DFT results

Formula	Space group	Theory	Remark	Modulus of rigidity (Hill average) [GPa]	Hill Young's modulus EH [GPa]	Poisson's ratio νH in the Hill approximation	Longitudinal acoustic velocity (polycrystalline average) [km s⁻¹]	Speed of sound (shear waves, polycrystal) [km s⁻¹]	Elastic-constant Debye temperature TD [K]
Ag2InF5	Immm	PET-MAD-S 1.6 (machine-learned potential)	doubtful: the cell is unstable against strain in DFT	16.18	44.57	0.377	3.699	1.644	225.2
orthorhombic TiRuPdPt	Pmmm, no. 47	MACE-MPA-0 (machine-learned potential)	-	106.2	274.0	0.289	5.337	2.905	392.5